First-principles data

Within r²SCAN, BaCaF4 in P4/mmm (+3% biaxial strain in the (001) plane) (remark: doubtful) is found to have a hole mass (harmonic mean over directions) of 2.585 m_e. Within PBE, rhombohedral FeLiC₂O₆ in R32 (-0.75% [0001] uniaxial strain) is found to have a lattice constant a of 4.636 Å, a lattice constant c of 16.12 Å, a density of 3.035 g/cm³, a mean distance to the nearest neighbour of 1.468 Å, a shortest distance from C to its first shell of neighbours of 1.296 Å and a longest distance from C to its first shell of neighbours of 1.296 Å. K4MnPtF12 in R-3m was studied in PBE, where its net magnetic moment equals 0.17 μB per atom. Within PET-OMat-S (machine-learned potential), monoclinic Mg₃Cd₃SeTe₅ in Cm is found to have a lowest optical phonon at the zone centre (negative if imaginary) of 27.68 cm⁻¹.